Simulation summary

## single indium adatom at the B-type step edge, with its triangular microfacet, on iridium (111)
RPBE results
remark: the same calculation in r2SCAN+rVV10 missed its lab check on metal adatoms
adsorption energy of the adatom attached to the step from the lower terrace, free-atom reference (negative = bound): -3.435 eV

## single rhodium adatom at the B-type step edge, with its triangular microfacet, on palladium (111)
PBEsol results
remark: the same calculation in r2SCAN+rVV10 missed its lab check on metal adatoms; the adatom is metastable, as it's lower once it enters or rearranges the surface; the program warned about an electronic state
adsorption energy of the adatom attached to the step from the lower terrace, free-atom reference (negative = bound): -5.342 eV

## a single Ag adatom at an A step (with a square microfacet) of Ti(0001)
PBEsol results
remark: the same calculation in r2SCAN+rVV10 missed its lab check on metal adatoms
adsorption energy of the adatom attached to the step from the lower terrace, free-atom reference (negative = bound): -3.653 eV

## stepped Au(100) surface with a single Ag adatom at a close-packed step
PBEsol results
remark: the same calculation in r2SCAN+rVV10 missed its lab check on metal adatoms
adsorption energy of the adatom attached to the step from the lower terrace, free-atom reference (negative = bound): -3.044 eV